At the rev-vdW-DF2 level, SiF₃I adsorbed on Si-terminated ZrSi₂(021) (axes c < a < b) shows a minimum adsorbate–surface I–Zr distance of 3.20 angstrom, a maximum F–Si bond distance in the adsorbate of 1.59 angstrom and an adsorbate Si–I bond length of 2.48 angstrom.

At the r2SCAN+rVV10 level, adsorption structure of HI on bare, non-hydroxylated m-ZrO₂(-111) (0.75 intact molecules per nm²) (remark: at best metastable, as a reacted form is lower in r2SCAN+rVV10) shows a shortest I-Zr bond length between adsorbate and surface of 3.37 angstrom and a largest change in I–H bond distance upon adsorption of 0.012 angstrom.